Simulation summary

With DFT (PBEsol), we obtain for Ge$_5$S$_2$Se$_2$Te (space group R3m, rhombohedral) (remark: doubtful: it relaxed to a cell whose proportions differ from the given one's by over 8%; without LO-TO splitting) a highest optical phonon frequency at Γ of 246 1/cm.
With MACE-MPA-0 (machine-learned potential), we obtain for TlSbF4 (space group C2) (+2% biaxial strain in the (001) plane) (remark: without LO-TO splitting) a highest optical phonon frequency at Γ of 494 1/cm.
Calculations on Ca$_4$AsSbO (space group I4mm, tetragonal) with hybrid DFT (HSE06) (remark: without LO-TO splitting) yield a highest optical phonon frequency at Γ of 371 1/cm.
Calculations on CuHf$_2$Sb$_3$ (space group P$\bar{4}$m2, tetragonal) with vdW-DF-cx (remark: without LO-TO splitting) yield a highest optical phonon frequency at Γ of 175 1/cm.
Calculations on Zn$_2$IBr$_3$ (space group P$\bar{4}$m2, tetragonal) with DFT (PBEsol) (remark: without LO-TO splitting) yield a highest optical phonon frequency at Γ of 152 1/cm.
With DFT (PBEsol), we obtain for Ga$_2$Al$_2$As$_3$Bi (space group Fmm2, orthorhombic) (remark: without LO-TO splitting) a highest optical phonon frequency at Γ of 352 1/cm.
Calculations on WC-type molybdenum mononitride (space group P$\bar{6}$m2, hexagonal) (strained +2.4% in shear between [11$\bar{2}$0] and [0001]) with PET-OMat-S (machine-learned potential) (remark: without LO-TO splitting) yield a highest optical phonon frequency at Γ of 450 1/cm.
Calculations on MgLu$_3$Y$_2$ (space group P4/mmm, tetragonal) with SevenNet-l3i5 (machine-learned potential) (remark: without LO-TO splitting) yield a highest optical phonon frequency at Γ of 169 1/cm.
With revPBE0, we obtain for Rb2NaKH4 (space group Cmmm) (remark: without LO-TO splitting) a highest optical phonon frequency at Γ of 813 1/cm.
With Stillinger-Weber (force field), we obtain for CdZn$_4$S$_3$Te$_2$ (space group R3m, rhombohedral) (remark: without LO-TO splitting) a highest optical phonon frequency at Γ of 438 1/cm.
With DFT (PBEsol), we obtain for NaLuSe$_2$ (space group R$\bar{3}$m, rhombohedral) (remark: without LO-TO splitting) a highest optical phonon frequency at Γ of 186 1/cm.
With DFT (PBEsol), we obtain for KTaF$_6$ (potassium hexafluorotantalate(V)) (space group Fm$\bar{3}$m, cubic) (remark: without LO-TO splitting) a highest optical phonon frequency at Γ of 688 1/cm.
Calculations on Ca$_2$RhPt$_3$ (space group R$\bar{3}$m, rhombohedral) (strained +2.25% in shear between [1$\bar{1}$00] and [0001]) with hybrid DFT (HSE06) (remark: without LO-TO splitting) yield a highest optical phonon frequency at Γ of 238 1/cm.
With DFT (r2SCAN), we obtain for ScNi$_4$Al (space group Cmmm, orthorhombic) (remark: without LO-TO splitting) a highest optical phonon frequency at Γ of 452 1/cm.
With hybrid DFT (HSE06), we obtain for Pt2CoAl3 (space group P4/mmm) (remark: without LO-TO splitting) a highest optical phonon frequency at Γ of 388 1/cm.
With DFT (r2SCAN), we obtain for Hf4WCr (space group P4/mmm) (remark: without LO-TO splitting) a highest optical phonon frequency at Γ of 169 1/cm.
Calculations on PdSn (space group P6$_3$/mmc, hexagonal) with DFT (PBEsol) (remark: without LO-TO splitting) yield a highest optical phonon frequency at Γ of 221 1/cm.
With PET-MAD-S 1.6 (machine-learned potential), we obtain for Cs$_2$ZnPbCl$_6$ (space group Fm$\bar{3}$m, cubic) (remark: without LO-TO splitting) a highest optical phonon frequency at Γ of 291 1/cm.
Calculations on CuGa$_3$Bi$_2$Se$_2$ (space group P$\bar{4}$m2, tetragonal) with PET-OMat-S (machine-learned potential) (remark: without LO-TO splitting) yield a highest optical phonon frequency at Γ of 202 1/cm.
Calculations on Pd$_2$Cu$_2$InSn (space group I4mm, tetragonal) (-0.8% (110) biaxial strain) with PET-OMAD-S (machine-learned potential) (remark: without LO-TO splitting) yield a highest optical phonon frequency at Γ of 216 1/cm.
Calculations on Hf$_3$VSi$_4$ (space group Pmmm, orthorhombic) with PET-OMat-S (machine-learned potential) (remark: without LO-TO splitting) yield a highest optical phonon frequency at Γ of 367 1/cm.
Calculations on Ca4TeSe3 (space group R-3m) (on the lattice of Sr4TeSe3) with DFT (r2SCAN) (remark: without LO-TO splitting) yield a highest optical phonon frequency at Γ of 213 1/cm.
Calculations on Mo$_4$GeC$_2$Sb (space group P$\bar{6}$m2, hexagonal) with DFT (PBEsol) (remark: without LO-TO splitting) yield a highest optical phonon frequency at Γ of 615 1/cm.
Calculations on HgZn$_3$Te$_4$ (space group Amm2, orthorhombic) with hybrid DFT (HSE06) (remark: without LO-TO splitting) yield a highest optical phonon frequency at Γ of 173 1/cm.
Calculations on Hf$_4$N (space group Pm$\bar{3}$m, cubic) (-2.25% [001] uniaxial strain, lateral dimensions fixed) with DFT (r2SCAN) (remark: without LO-TO splitting) yield a highest optical phonon frequency at Γ of 535 1/cm.
Calculations on CuAlSnS$_4$ (space group I$\bar{4}$, tetragonal) with DFT (PBEsol) (remark: without LO-TO splitting) yield a highest optical phonon frequency at Γ of 428 1/cm.
Calculations on PbBi$_2$TiO$_6$ (space group R3, rhombohedral) with DFT (PBEsol) (remark: without LO-TO splitting) yield a highest optical phonon frequency at Γ of 605 1/cm.
Calculations on Heusler FeCo$_2$Ga (+1.5% [111] uniaxial strain, lateral dimensions fixed) with DFT (PBEsol) (remark: without LO-TO splitting) yield a highest optical phonon frequency at Γ of 262 1/cm.
With DFT (PBEsol), we obtain for TiRhNi$_2$ (space group I4/mmm, tetragonal) (4.5 GPa) (remark: without LO-TO splitting) a highest optical phonon frequency at Γ of 272 1/cm.
With DFT (r2SCAN), we obtain for GeSi$_6$C (space group R3m, rhombohedral) (uniaxial strain ε = +2.4% along [1$\bar{1}$00]) (remark: without LO-TO splitting) a highest optical phonon frequency at Γ of 742 1/cm.
With PET-OMat-S (machine-learned potential), we obtain for Y$_2$Sc$_2$AlN$_5$ (space group R$\bar{3}$m, rhombohedral) (remark: without LO-TO splitting) a highest optical phonon frequency at Γ of 627 1/cm.
With DFT-LDA, we obtain for LaFI$_2$ (space group P6$_3$/mmc, hexagonal) (remark: without LO-TO splitting) a highest optical phonon frequency at Γ of 289 1/cm.